First-principles data

Calculations on a (10$\bar{1}$2) slab of BeZrSi (P6$_3$/mmc, hexagonal) with r²SCAN yield a surface energy of 2.07 J/m². Calculations on SnAg$_4$Ge$_3$P$_4$H$_{12}$I$_8$Br$_4$ (P1, triclinic) with HSEsol yield a calculated band gap of 1.72 eV. Calculations on Sn$_2$Zn$_7$K$_2$As$_8$ (P$\bar{4}$m2, tetragonal) with r2SCAN+rVV10 yield a volume of 23.1 Å³ per atom. Calculations on Pt$_4$NbTa (C2/m, monoclinic) with r²SCAN yield a volume of 15.8 Å³ per atom. Calculations on Zr$_7$AuSr$_{16}$O$_{32}$ (P$\bar{1}$, triclinic) with GGA-PBEsol (remark: the magnetic order is undecided) yield a largest atomic moment of 0.29 μB, a magnetisation of 0.01 T and a lead of parallel spins over the best other order of 0.0 meV per magnetic atom. Calculations on InTi4S8 (R-3m) with r²SCAN yield a bulk modulus of 31 GPa. With r²SCAN, we obtain for NaCa2ReO6 (P21/c) a net moment of 0.00 μB per atom. Calculations on WV$_7$Ta$_7$ZrO$_{40}$ (P1, triclinic) with r2SCANh yield a net moment of 0.00 μB per atom. With r²SCAN, we obtain for Nb$_2$Lu$_6$C$_7$ (Fm$\bar{3}$m, cubic) an energy of formation of -0.54 eV per atom. With r2SCAN+rVV10 (on a learned potential's structures, which DFT didn't relax again where its forces were small, with any size correction from that potential's own relaxations), we obtain for V$_3$Te$_2$ (I4/mmm, tetragonal) a migration barrier for interstitial H along the easiest path of 0.27 eV. With r²SCAN, we obtain for a He interstitial defect in Ga$_3$Cu$_2$Hf$_2$ (Cmcm, orthorhombic) (remark: in a cell of 28 atoms) a binding energy of one added He atom of -2.67 eV and a volume that one added He atom takes up of 8.2 Å³. Calculations on Cu at infinite dilution in V$_2$Ti$_4$C$_5$ (C2/m, monoclinic) with r²SCAN yield a heat of solution of Cu of 3.25 eV, a heat of solution of Cu at saturation of 3.25 eV, a change of volume by one atom of Cu of 9.2 Å³ and an excess of the heat at saturation over that from the element of 0.00 eV.